First-principles data

According to r²SCAN+rVV10, W2MoSi6(001) (C222) (t_film = 19.8 Å) has a work function φ of 4.2 eV. According to LAK, Sb substituting for Te in a sheet of Ga2TeSe (under +0.5% of biaxial strain in its plane, 25% Sb) (remark: doubtful) has a work function φ of 5.8 eV. According to GGA-PBEsol, Si3C2Ge(100) (I-4m2) (t_film = 4.9 Å) has a work function φ of 5.0 eV. At the GGA-PBEsol level, MoPt2-type VNi2(010) (t_film = 5.3 Å) shows a work function φ of 4.6 eV.